compound	space group	functional	median energy of optical excitations [eV]
TeO3	P6322	TASK	9.570